Simulation summary

Calculations on ILaS (#166) with r2SCAN+rVV10 yield a density of 4.69 g/cm^3, an energy above the convex hull of competing phases of -16 meV atom⁻¹ and an atomization energy per atom of 5.13 eV per atom. In experiments on ILaS (orthorhombic, Pbca), the density is 5.18 g/cm³ (X-ray density).